Calculations on gaseous Pd(allyl)(NH2)⁺ (doublet, cation of: (allyl)(amido)palladium) with ωB97X-D3(BJ) yield a length of the shortest bond between central Pd and ligand C of 2.086 Å, a longest center-to-ligand Pd–C distance of 2.176 Å, a Pd–N distance of 2.015 Å and a N-Pd-allyl angle of 141 degrees.
With ωB97X-D3(BJ), we obtain for gaseous PdCpF (name: (cyclopentadienyl)fluoropalladium) (remark: a ground state's spin is unsure) a length of the shortest bond between central Pd and ligand C of 2.248 Å, a longest center-to-ligand Pd–C distance of 2.331 Å, a Pd–F distance of 1.945 Å and a θ(Cp-Pd-F) of 159 degrees.
With PBE0-D3(BJ), we obtain for gaseous Pd(EtCp)2 (remark: a ground state's spin is unsure) a shortest centre–ligand Pd–C bond length of 2.352 Å, a longest Pd–C distance from central atom to ligand of 2.390 Å, an IAO atomic charge at the Pd centre of 0.82 e and a QTAIM atomic charge q(Pd) at the central atom of 0.50 e.